Simulation summary

RbGd(SO4)2·H2O in P21/c
functional: r2SCAN
E_f: -2.01 eV per atom

K2PS5 in No. 2
functional: r2SCAN+rVV10
E_f: -0.85 eV per atom

Ba3PdGa2 in No. 15
functional: r2SCAN
E_f: -0.52 eV per atom

LaPtTe in C2/m
functional: r2SCAN+rVV10
E_f: -1.38 eV per atom

K2TlVSe4 in No. 121
functional: r2SCAN+rVV10
E_f: -1.03 eV per atom

KV2TeO8 in No. 12
functional: r2SCAN
E_f: -2.04 eV per atom

C6H2Cl4 in No. 14
functional: r2SCAN+rVV10
E_f: -0.12 eV per atom

Rb2MoF6 in No. 164
functional: r2SCAN+U
E_f: -3.00 eV per atom

(VO)2(SeO3)3 in No. 14
functional: r2SCAN
E_f: -1.49 eV per atom

C10H15Cl2N3Zn in No. 2
functional: r2SCAN+rVV10
E_f: -0.21 eV per atom

Ag2Au3Sn2 in P-1
functional: r2SCAN
E_f: 0.00 eV per atom

RaHCl3 in P21/c
functional: r2SCAN+rVV10
E_f: -1.99 eV per atom

yavapaiite-type BaGe(PO4)2 in No. 12
functional: r2SCAN
E_f: -2.56 eV per atom

Rb3MoN3 in No. 63
functional: r2SCAN
E_f: -0.47 eV per atom

YCu2As2 in No. 164
functional: r2SCAN
E_f: -0.72 eV per atom

C16H17ClO2Sn in Cc
functional: r2SCAN+rVV10
E_f: -0.14 eV per atom